Task: estimate the hybrid DFT (HSE06) result for Co4 Hf1 Mo1 (space group F-43m, no. 216) (remark: doubtful: a missing or small moment may come from starting with too little spin, or none).
Answer: heat of formation 0.52 eV atom⁻¹

Task: estimate the PBEsol+D3(BJ) result for GaB3N2P2 (space group Imm2) (remark: doubtful: it includes the strain energy of another functional's geometry).
Answer: heat of formation -0.08 eV atom⁻¹

Q: What does r2SCAN+SOC give for MgCd3S2Se2 (space group R3m) (remark: doubtful: it includes the strain energy of another functional's geometry)?
A: The heat of formation is -0.90 eV atom⁻¹.

Task: estimate the DFT (r2SCAN) result for Fe3 Ni5 (space group P2/m, no. 10).
Answer: heat of formation -0.07 eV atom⁻¹

Q: What does DFT-PBEsol give for Hf6 Ni1 Pt1 (space group Pm-3, no. 200)?
A: The heat of formation is -0.29 eV atom⁻¹.

Task: estimate the PET-OMAD-S (machine-learned potential) result for As1 Mo1 P1 (space group C2/m, no. 12).
Answer: heat of formation -0.43 eV atom⁻¹

Q: What does DFT-PBEsol give for WC-type ZrSe?
A: The heat of formation is -1.48 eV atom⁻¹.

Q: What does LAK give for Ag1 Cu1 Hf4 (space group P4/mmm, no. 123)?
A: The heat of formation is -0.07 eV atom⁻¹.

Q: What does SCAN+rVV10 give for Nb1 Ta1 (space group P2_1/m, no. 11)?
A: The heat of formation is -0.01 eV atom⁻¹.

Q: What does SOGGA give for SrCu2SiS4 (space group I-42m) (remark: doubtful: it includes the strain energy of another functional's geometry)?
A: The heat of formation is -0.89 eV atom⁻¹.

Task: estimate the DFT-PBEsol result for In3Al2P2Sb3 (space group R3m).
Answer: heat of formation -0.10 eV atom⁻¹

Q: What does r2SCAN+D3(BJ) give for Cu2 Ge1 P2 Si1 Zr2 (space group P-4m2, no. 115)?
A: The heat of formation is -0.81 eV atom⁻¹.

Q: What does DFT (LDA) give for Ge2 In2 O7 (space group Fd-3m, no. 227) (remark: doubtful: it includes the strain energy of another functional's geometry)?
A: The heat of formation is -1.98 eV atom⁻¹.

Q: What does RPA@r2SCAN give for MgBi2O6 (space group C2/m)?
A: The heat of formation is -1.21 eV atom⁻¹.

Q: What does PET-OMat-S+D3(BJ) (machine-learned potential) give for Ca1 I3 K1 (space group Cmcm, no. 63)?
A: The heat of formation is -1.88 eV atom⁻¹.

Task: estimate the DFT (r2SCAN) result for Al2 La2 S3 Se1 (space group Cm, no. 8).
Answer: heat of formation -1.68 eV atom⁻¹